Simulation summary

We ran rVV10 on Nb1 S1 Se1 (space group #12) and found that its density of states within about 0.4 eV of the Fermi level is 0.565 states/eV per atom.

When Ga2 K2 O2 S1 Te1 (space group #25) (1/1 SL) is calculated with r2SCAN (remark: doubtful: the k-mesh, or the interpolation on it, may be too coarse), the density of states within about 0.4 eV of the Fermi level is 0.144 states/eV per atom.

When Ta1 Ti1 W2 (space group #47) (3/3 SL) is calculated with r2SCAN, the density of states within about 0.4 eV of the Fermi level is 1.132 states/eV per atom.

When Co4 Hf1 Zn1 (space group #216) is calculated with HSE03, the density of states within about 0.4 eV of the Fermi level is 0.446 states/eV per atom, the spin polarisation near the Fermi level is -14.00 % and the largest spin moment on one atom is 1.955 μB.

When Ag2 Ba1 Ca2 Sr1 (space group #38) (1/1 SL) is calculated with r2SCAN, the density of states within about 0.4 eV of the Fermi level is 0.866 states/eV per atom.

When Ga1 Ir1 Ru1 Ti1 (space group #216) (1/1 SL) is calculated with vdW-DF2, the density of states within about 0.4 eV of the Fermi level is 0.304 states/eV per atom.

We ran LDA on Al2 Ca2 Ge1 Pd2 Si1 (space group #6) (1/1 SL) and found that its density of states within about 0.4 eV of the Fermi level is 0.446 states/eV per atom.

We ran BEEF-vdW on Ni5 Ti1 (space group #65) and found that its density of states within about 0.4 eV of the Fermi level is 1.097 states/eV per atom.

We ran r2SCAN on In4AlBP2Bi4 (space group C222) (2 + 2 superlattice) and found that its density of states within about 0.4 eV of the Fermi level is 0.088 states/eV per atom.

When Cu2 Ni1 Sr1 (space group #160) is calculated with LAK, the density of states within about 0.4 eV of the Fermi level is 0.504 states/eV per atom.

We ran HSE06 on IrPtSi2 (space group Pmc21) (3 + 3 superlattice) and found that its density of states within about 0.4 eV of the Fermi level is 0.161 states/eV per atom.

When L12 PtNi3 (space group Pm-3m) is calculated with r2SCAN, the density of states within about 0.4 eV of the Fermi level is 1.142 states/eV per atom, the spin polarisation near the Fermi level is -71.44 %, the largest spin moment on one atom is 0.879 μB and the orbital moment of the most magnetic element is 0.040 μB.

We ran r2SCAN on Mo1 Pt2 (space group #139) and found that its density of states within about 0.4 eV of the Fermi level is 0.680 states/eV per atom, its shear modulus (Hill average) is 118.3 GPa, its Young's modulus (Hill average) is 309.9 GPa, its elastic constant C11 is 494.6 GPa, its elastic constant C12 is 117.2 GPa and its elastic constant C13 is 198.8 GPa.

We ran WC on In1 Te1 (space group #194) and found that its density of states within about 0.4 eV of the Fermi level is 0.316 states/eV per atom.

We ran r2SCAN-L on B3 Cr2 (space group #63) and found that its density of states within about 0.4 eV of the Fermi level is 0.656 states/eV per atom.

We ran r2SCAN on Mo1 Rh1 Ru1 W1 (space group #99) (1/1 SL) and found that its density of states within about 0.4 eV of the Fermi level is 0.722 states/eV per atom.